Simulation summary

Within PET-MAD-S 1.6 (machine-learned potential), Na substituting for Ca in C15 CaPt2 in Fd-3m (1 in 8) is found to have a substitutional energy of 1.4 eV.
Within PET-OMAD-S (machine-learned potential), Ta substituting for W in tetragonal WO3 in P4/ncc (1 in 8) is found to have a substitutional energy of -0.9 eV.
Within MACE-MPA-0 (machine-learned potential), the Se_S defect in a sheet of gallium(II) sulfide (substituted fraction x = 1/18) is found to have a substitutional energy of 0.2 eV.
The Zn_In defect in chalcopyrite copper indium diselenide (substituted fraction x = 1/8) was studied in r²SCAN, where its substitutional energy equals 0.1 eV.
Within r²SCAN, Pt substituting for Ti in Sr2TiFeO6 in P4/mmm (1 in 4) (remark: doubtful: it includes the strain energy of another functional's geometry) is found to have a substitutional energy of 8.6 eV.
Within r²SCAN+rVV10, the Y_Ba defect in ThCr2Si2-type Pd2BaAs2 (substituted fraction x = 1/5) (remark: doubtful: it includes the strain energy of another functional's geometry) is found to have a substitutional energy of -0.1 eV.
Within PET-MAD-S 1.6 (machine-learned potential), the S_P defect in Ga4PN3 in P-43m, cubic (substituted fraction x = 1/4) is found to have a substitutional energy of -1.1 eV.
Within r²SCAN, the Bi_Si defect in ScYSi2O7 in C2, monoclinic (substituted fraction x = 1/6) is found to have a substitutional energy of 8.3 eV.
Se substituting for P in Na4HgP2 in R-3m (1 in 8) was studied in PBEsol, where its substitutional energy equals -0.7 eV.
Within r²SCAN+D3(BJ), In substituting for Al (next to 9 Al and 5 Ru) in Ru2Al3 in I4/mmm (1 in 27) is found to have a substitutional energy of 2.0 eV.
Within PBE+D3(BJ), the Pb_Bi defect in TaBiS4 in P-6m2, hexagonal (substituted fraction x = 1/4) is found to have a substitutional energy of 0.3 eV.
Within PBE, the Mo_Ti defect (site 2 of 2) in Ti2WHfO8 in Cmm2, orthorhombic (substituted fraction x = 1/4) is found to have a substitutional energy of 3.3 eV.
Within r²SCAN+rVV10, the I_Te defect (next to 3 Sb) in GST124 in R3m, rhombohedral (substituted fraction x = 1/16) is found to have a substitutional energy of 0.2 eV.
Within PBE, the Pt_Ru defect in Sn4RuMg in I4/mcm, tetragonal (substituted fraction x = 1/4) is found to have a substitutional energy of 0.1 eV.
The As_O defect (site 3 of 8) in silicon dioxide in P1, triclinic (substituted fraction x = 1/16) was studied in r²SCAN (remark: doubtful: it includes the strain energy of another functional's geometry), where its substitutional energy equals 6.5 eV.
The Ca_Rb defect in rubidium bromide in Immm, orthorhombic ((110)-oriented, in-plane biaxial strain of +3%, 1 of 16 sites doped) was studied in SevenNet-0+D3(BJ) (machine-learned potential), where its substitutional energy equals -0.9 eV.
Within MACE-MPA-0 (machine-learned potential), Ag substituting for Mg (site 1 of 2) in MgS in P63mc (1 in 16) is found to have a substitutional energy of 3.2 eV.
The Mo_Nb defect in BiNbLi2O6 in R3, rhombohedral (substituted fraction x = 1/4) was studied in LDA (remark: doubtful: it includes the strain energy of another functional's geometry), where its substitutional energy equals 2.1 eV.
The Hf_Ti defect (14-fold site) in NbTi5 in P6/mmm, hexagonal (substituted fraction x = 1/30) was studied in PBE, where its substitutional energy equals 0.1 eV.
Within PBEsol, the Cu_Pt defect in Ni9Pt2Mn in P2/m, monoclinic (substituted fraction x = 1/4) is found to have a substitutional energy of 0.4 eV.
The P_Te defect in pyrite-type rhodium ditelluride (substituted fraction x = 1/16) was studied in PBEsol, where its substitutional energy equals 0.0 eV.
Within PBE, the Bi_Ge defect in pyrochlore yttrium pyrogermanate (substituted fraction x = 1/8) is found to have a substitutional energy of 3.5 eV.
Within PBEsol, the Sb_Sn defect in rock-salt tin monophosphide (substituted fraction x = 1/16) (remark: doubtful) is found to have a substitutional energy of 0.3 eV.
Within PBE, the O_N defect (next to 3 Sc and 3 Y) in Sc3Y2N5 in C2/m, monoclinic (substituted fraction x = 1/15) (remark: doubtful: it includes the strain energy of another functional's geometry) is found to have a substitutional energy of -3.3 eV.